Calculated properties

crystal, case, method, remark, screening function at r = 1.5 Å, screening function at r = 1.6 Å
neutral F atom interacting with a neutral Ca atom in vacuum, "screened-to-unscreened ratio of the internuclear potential, for the lowest state found", scalar-relativistic r2SCAN, not checked against measurements, -0.00157, -0.00271